1. monoclinic Rb₈Na₁₆Sb₈TeSe₃₁ [No. 8]: HSEsol formation enthalpy -0.87 eV atom⁻¹